Computed values

ZnCdSSe in Pmc2$_{1}$, S$_{Se}^{0}$, 32-atom supercell, elemental reference states | PBEsol | formation energy E$_{f}$: -0.23 eV
WHf$_{4}$C$_{5}$ in R$\bar{3}$m, V$_{Hf}^{0}$ (site 2 of 2), 30-atom supercell, elemental reference states | r2SCAN (remark: doubtful: it includes the strain energy of another functional's geometry) | formation energy E$_{f}$: 9.45 eV
AlScN$_{2}$ in P4/mmm, V$_{Al}^{0}$, 32-atom supercell, elemental reference states | MACE-MPA-0 (machine-learned potential) | formation energy E$_{f}$: 4.98 eV
NiCo$_{3}$Si$_{8}$ in Cmmm, Co$_{Si}^{0}$ (next to 2 Co and 2 Ni), 24-atom supercell, elemental reference states | PBEsol | formation energy E$_{f}$: 1.42 eV
sodalite-type Al$_{6}$Ca$_{4}$O$_{12}$S in I$\bar{4}$3m, V$_{Al}^{0}$, 46-atom supercell, elemental reference states | PBEsol+D3 (remark: doubtful: it includes the strain energy of another functional's geometry) | formation energy E$_{f}$: 12.73 eV
hexagonal rhenium diboride, B$_{Re}^{0}$, Re-rich case, periodic cell with 54 atoms | r2SCAN | formation energy E$_{f}$: 6.69 eV
Ni$_{3}$Co$_{3}$Fe$_{2}$ in P$\bar{4}$m2, H$_{i}^{0}$, 32-atom supercell, elemental reference states | MACE-MPA-0 (machine-learned potential) | formation energy E$_{f}$: 0.07 eV
Pb3Si2C in I-4m2, neutral Pb-on-Si antisite, 30-atom cell, from the pure elements | LDA | formation energy E$_{f}$: 0.32 eV
diantimony tritelluride in R$\bar{3}$m, V$_{Te}^{0}$ (6-fold site), Sb-rich case, periodic cell with 35 atoms | PBE+D3(BJ) | formation energy E$_{f}$: 1.60 eV
Rb2CaZnF6 in P4/mmm, neutral F vacancy (next to 1 Zn), 30-atom cell, from the pure elements | SevenNet-l3i5+D3(BJ) (machine-learned potential) | formation energy E$_{f}$: 4.92 eV
B20 nickel monosilicide in P2$_{1}$3, Si$_{Ni}^{0}$, Si-rich case, periodic cell with 32 atoms | PBE | formation energy E$_{f}$: 2.57 eV
LuScSbBi in R3m, V$_{Bi}^{0}$, 28-atom supercell, elemental reference states | PBE (remark: doubtful) | formation energy E$_{f}$: 2.60 eV